First-principles data

- zinc-blende SiGe: DFT-PBEsol (remark: doubtful: two programs disagree under PBEsol) energy difference ΔE with respect to the P4322 ordered configuration 9.264 meV per atom